Compound, Space group, Method, Remark, Energy of mixing from La2TeSeH2 and La2TeSeF2 in the P-6m2 structure [meV/atom]
La₄Te₂Se₂H₃F, "Cm, No. 8", optB86b-vdW, doubtful: it includes the strain energy of another functional's geometry, 3.278
La4Te2Se2HF3, Cm, LDA, doubtful: it includes the strain energy of another functional's geometry, 3.366